Crystal  Space group  System  Functional  ΔEf [eV per atom]  experimental value
BiSbS3  R3m  -  GGA-PBEsol  0.2  -
B2NAs  R3m  -  GGA-PBEsol  0.1  -
As2OSe2  P4/nmm  -  MACE-MPA-0+D3(BJ) (machine-learned potential)  -0.3  -
Ba2TiSnO6  Amm2  -  GGA-PBEsol  -2.8  -
ε-niobium(III) nitride  P6_3/mmc  started as P63/mmc  GGA-PBE  -1.0  NbN (phase not stated): formation enthalpy -59 kcal/mol (298 K)
Ag2Cr6NaO12  P-3  -  PBE+U  -1.8  -
rock-salt ScAs  Fm-3m  -  PET-OMAD-S (machine-learned potential)  -1.4  formation enthalpy -272.7 kJ/mol (NaCl type, 298 K)
AlInZnO4  Imma  -  GGA-PBE  -2.0  -